Task: estimate the r2SCAN+rVV10 result for InGaF$_{6}$ in R$\bar{3}$.
Answer: E$_{form}$ -2.90 eV atom⁻¹